DFT results

We ran r2SCAN+rVV10 on AlSbSiO6 (P321) and found that its density is 5.51 g/cm³, its energy above competing phases is 23 meV/atom and its cohesive energy is 5.75 eV/atom.
When hexagonal NbBeB (P-6m2) is calculated with r2SCAN, the density is 6.20 g/cm³, the energy above competing phases is -71 meV/atom, the cohesive energy is 6.19 eV/atom and the states at Fermi level is 0.08 per eV per atom.
When cubic Si3P2H6 (I2_13) is calculated with r2SCAN, the electronic permittivity by r2SCAN is 2.80.
We ran r2SCAN+rVV10 on orthorhombic HfNi4As4 (Imm2) and found that its density is 9.11 g/cm³, its energy above competing phases is 45 meV/atom, its cohesive energy is 4.77 eV/atom and its states at Fermi level is 0.47 per eV per atom.
When LaHfO2(AsO4) (Pc) is calculated with r2SCAN+rVV10, the formation energy is -3.02 eV/atom.
We ran r2SCAN+U on monoclinic Cr(BF4)F2 (P2/c) and found that its density is 3.50 g/cm³ and its energy above competing phases is 35 meV/atom.
When orthorhombic NaNiRuO4 (Pmc2_1) is calculated with r2SCAN+U, the largest atomic moment is 1.56 μB, the magnetisation is 0.16 T, the size of the spin polarisation at Fermi level is 36 % and the lead of parallel spins over the best other order is -101 meV per magnetic atom.
When rhombohedral RbSbO3 (R-3) is calculated with HSE06, the theoretical band gap is 4.48 eV.
We ran HSEsol on CsPaSe3 (Pm-3m) and found that its volume is 32.4 Å³/atom.
We ran r2SCAN on GaMo3O6 (R-3) and found that its formation energy is -1.88 eV/atom.
When trigonal W3Sn2 (P-3m1) is calculated with r2SCAN, the energy above competing phases is 74 meV/atom, the cohesive energy is 6.01 eV/atom and the states at Fermi level is 0.34 per eV per atom.
When orthorhombic Fe3VO6 (Ibca) is calculated with r2SCAN+U (remark: the magnetic order is undecided), the largest atomic moment is 3.95 μB and the magnetisation is 0.00 T.